{"compound": "Cd2AgCe", "space_group": "Fm-3m", "method": "r²SCAN", "5d-projected electron count per Ce site in the occupied bands": 3.2, "centroid of the occupied Ce 5d PDOS (EF = 0) [eV]": -1.65, "4f-projected electron count per Ce site in the occupied bands": 1.2, "centroid of the occupied Ce 4f PDOS (EF = 0) [eV]": -0.40, "4d-projected electron count per Ag site in the occupied bands": 9.8, "centroid of the occupied Ag 4d PDOS (EF = 0) [eV]": -4.49}